Calculated properties

Crystal, Space group, Method, Formation energy [eV per atom], expt.
rhombohedral Mn5Al8, -, r²SCAN, -0.17, formation enthalpy -40.8 kcal/mol (298 K)
Bi4MoWO12, Cm, r²SCAN, -1.80, -